Computed values

Calculations on the reaction [C6H6N]* + HfCl4 → Cl* + [C6H6N]HfCl3 at a full inhibitor layer of aniline (bound by aniline + OH* → C6H6N* + H2O; 4.6 per nm²) on hydroxyl-covered (-111) face of monoclinic-phase HfO2 with 2.3 singly coordinated and 2.3 bridging OH species per nm² (1.31 nm² cell, gas at 10 Pa) with transition-state theory on r2SCAN+rVV10 (remark: not checked against measurements; a higher saddle may lie on the way; an unconfirmed saddle; with estimated vibrations) yield an Arrhenius activation energy of the reaction from the adsorbed state at 250 °C of 2.72 eV, a log10 of the pre-exponential factor for the reaction from the adsorbed state in s⁻¹ at 250 °C of 11.2, a log k (base 10, k in s⁻¹) for the surface reaction from the adsorbed state at 250 °C of -15.1, a log10 of the rate constant of the reverse reaction in s⁻¹ at 250 °C of -12.9 and a log10 of the reaction probability at 250 °C of -29.0.

With transition-state theory on optB88-vdW//r2SCAN+rVV10, we obtain for the reaction [C4H9S]* + WOCl4 → Cl* + [C4H9S]WOCl3 at a full inhibitor layer of butanethiol (bound by BuSH → C4H9S* + ½ H2; 5.6 per nm²) on bare TiN(100) (1.78 nm² cell, gas at 10 Pa) (remark: not checked against measurements; from a constrained structure, not a true saddle; other bonds change too; the adsorbed precursor is ionized, so this holds only at about one per cell; the reference layer relaxed to a lower form; the top may be a constrained point on the way into the layer; with estimated vibrations) a log₁₀ of the net reaction rate per surface site (s⁻¹) at 250 °C, side reactions ignored of -13.4, a log₁₀ of the net reaction rate per surface site (s⁻¹) at 400 °C, side reactions ignored of -10.8 and a log₁₀ of the net reaction rate per surface site (s⁻¹) at 550 °C, side reactions ignored of -9.1.